Simulation summary

orthorhombic Pb4FeTaO8 [Cmmm] by PBE+U -> magnetic moment 0.4 Bohr magnetons per atom
berndtite (SnS2) [P-3m1], -1.6% isotropic strain within the (0001) plane by r²SCAN+D3(BJ) -> volume 22 A^3/atom